{"formula": "CoPd2", "sg": "I41/amd", "xc": "r²SCAN", "energy of formation [eV per atom]": 0.0}
{"formula": "ordered Mg0.75Hg0.25Te", "sg": "P-43m", "xc": "r2SCAN+rVV10, harmonic", "lowest optical phonon at Γ (negative if imaginary) by r2SCAN [cm⁻¹]": 31, "highest phonon at Γ without the LO shift by r2SCAN [cm⁻¹]": 271, "lowest phonon among the waves that double the cell (negative if imaginary) by r2SCAN [cm⁻¹]": 24, "most imaginary phonon (negative, or 0 if there is none) by r2SCAN [cm⁻¹]": 0, "top of the phonon spectrum by r2SCAN [cm⁻¹]": 285, "mean phonon frequency by r2SCAN [cm⁻¹]": 141}
{"formula": "Ba2LaO3", "sg": "Immm", "xc": "r²SCAN", "density [g/cm³]": 6.53, "energy above competing phases [meV/atom]": 60, "cohesive energy [eV/atom]": 5.62, "states at Fermi level [per eV per atom]": 0.27}
{"formula": "Lu6TeO12", "sg": "R-3", "case": "(21-31) facet", "xc": "r²SCAN", "surface energy [J/m²]": 1.3}
{"formula": "In5Se5Cl", "sg": "P21/m", "xc": "HSE06", "theoretical band gap [eV]": 1.4}
{"formula": "TaSbO4", "sg": "P-1", "case": "temperature: 300", "xc": "HSE06", "lattice thermal conductivity in its best direction at 300 K by the Boltzmann equation in HSE06 [W/(m K)]": 1.59, "mean lattice thermal conductivity with one isotope of each element at 300 K by the Boltzmann equation in HSE06 [W/(m K)]": 1.44, "share of the heat-carrying phonons' scattering that is by four-phonon collisions at 300 K by the Boltzmann equation in HSE06 [%]": 28.9, "free path beyond which half of the heat is carried at 300 K by the Boltzmann equation in HSE06 [nm]": 6.0, "lattice thermal conductivity along a at 300 K by the Boltzmann equation in HSE06 [W/(m K)]": 1.37, "lattice thermal conductivity along b at 300 K by the Boltzmann equation in HSE06 [W/(m K)]": 1.53}
{"formula": "zinc tellurite", "sg": "Pbca", "xc": "r²SCAN", "energy of formation [eV per atom]": -1.3, "expt.": "formation enthalpy -717.4 kJ/mol (crystalline)"}
{"formula": "TbCuOSe", "sg": "P4/nmm", "xc": "r²SCAN", "energy of formation [eV per atom]": -2.2}
{"formula": "Cu7In", "sg": "Fm-3m", "xc": "r²SCAN", "net moment [μB per atom]": 0.0}
{"formula": "ZrCo4Al", "sg": "F-43m", "case": "nonmagnetic calculation", "xc": "r²SCAN", "energy of formation [eV per atom]": -0.1}
{"formula": "zinc iodate", "sg": "P21", "xc": "r2SCAN+U with the gap of HSE06, with independent particles", "film's extinction coefficient k at 193 nm": 0.99, "film's refractive index n at 193 nm": 2.39}
{"formula": "Suzuki phase Na6CdCl8", "xc": "HSE06", "theoretical band gap [eV]": 5.6}
{"formula": "Sr5CaO6", "sg": "C2/m", "xc": "HSE06", "lattice thermal conductivity in its best direction at 300 K by the Boltzmann equation in HSE06 [W/(m K)]": 6.54}
{"formula": "K2Ta3Cl9", "sg": "C2/m", "xc": "r²SCAN", "energy of formation [eV per atom]": -1.8}
{"formula": "Zn2Te3O8", "sg": "C2/c", "case": "gap: HSE06, wavelength: 589, thickness: 500", "xc": "r2SCAN with independent particles and HSE06's gap, at 589 nm", "refractive index at 589 nm, if that lies below the direct gap": 2.07, "birefringence at 589 nm, if that lies below the direct gap": 0.155}
{"formula": "K3SbSe3", "sg": "P213", "case": "(211) surface", "xc": "r2SCAN+rVV10", "surface energy [J/m²]": 0.4}
{"formula": "Cd4BeSe5", "sg": "I-4", "xc": "AMSET without the carriers' screening of phonons (r2SCAN's bands fitted to HSE06's, with spin-orbit coupling)", "share of polar phonons in the pure crystal's scattering of electrons at 900 K [%]": 96, "ratio of the best axis's peak power factor with electrons at 900 K by AMSET to the worst axis's at that doping": 1.0, "peak power factor with electrons at 900 K by AMSET along the best axis [μW/(cm K²)]": 4.5, "conductivity with 10¹⁹ electrons per cm³ at 900 K by AMSET [S/cm]": 99, "mobility with 10¹⁹ electrons per cm³ at 900 K by AMSET [cm²/(V s)]": 62}
{"formula": "AsCl2F", "sg": "Pnma", "xc": "HSE06", "theoretical band gap [eV]": 5.5}
{"formula": "Mg2MnNb2O8", "sg": "C2/c", "xc": "r2SCAN+U", "density [g/cm³]": 4.68, "energy above competing phases [meV/atom]": 4}
{"formula": "La2O2(O2)", "sg": "C2/m", "xc": "r²SCAN", "shear modulus [GPa]": 53, "Young's modulus [GPa]": 141}
{"formula": "Rb2VO3", "sg": "Cmcm", "xc": "r2SCAN+U", "remark": "without LO-TO splitting", "top optical phonon [cm⁻¹]": 833}
{"formula": "Ho6HgS4", "sg": "Cmcm", "xc": "Meep, on r2SCAN", "wire-grid extinction ratio at 365 nm [dB]": 13.1, "wire-grid transmittance at 365 nm [%]": 62}
{"formula": "Na3Cu3P2", "sg": "R-3m", "xc": "r²SCAN", "net moment [μB per atom]": 0.0}
{"formula": "KSr6", "sg": "R-3", "xc": "r²SCAN", "volume [Å³ per atom]": 58}